## LaCo2In2B (P4/mmm)
r²SCAN+SOC results
N(E) within ~0.2 eV of E_F: 0.390 states/eV per atom
largest local magnetic moment (spin contribution): 1.076 μ_B
maximum absolute site-resolved orbital moment m_orb: 0.039 μ_B

## CdSnPAs (R3m)
PET-OMAD-S (machine-learned potential) results
B_0: 53 GPa

## GaBP2 (R3m), under biaxial strain of +2% in the (0001) plane
r²SCAN50 results
calculated minimum direct band gap: 4.164 eV

## GdGa3O6 (R3), +2.4% [0001] uniaxial strain
GGA-PBEsol results
lattice parameter a: 5.187 angstrom
c-axis length: 14.00 angstrom
calculated density: 7.060 g/cc
mean NN distance: 1.973 angstrom
smallest first-neighbour distance of oxygen: 1.926 angstrom
distance from O to its farthest first-shell neighbor: 2.202 angstrom

## Mg4LaCd (P4/mmm)
HSE results
formation energy: -0.1 eV atom⁻¹

## Be2SeTe (I-42d)
MACE-MPA-0+D3(BJ) (machine-learned potential) results
formation energy: -0.5 eV atom⁻¹

## NaBiSSe (R3m)
GGA-PBEsol results
remark: doubtful
m_h* (harmonic average over directions): 0.723 m_e

## ordered Si0.5Sn0.5 (Amm2)
PET-OMat-S (machine-learned potential) results
remark: without LO-TO splitting
ω_max(Γ): 372 cm^-1